Calculated properties

Task: estimate the r2SCAN+rVV10 result for Tl2MnCrS4 (space group No. 70).
Answer: electron effective mass m_e* along the a direction 0.87 m₀, conduction-band effective mass along b 1.4 m₀ and electron effective mass along the c axis 13 m₀

Q: What does r2SCAN meta-GGA give for CaYbAgSi3 (space group No. 69)?
A: The theoretical band gap is 0.00 eV.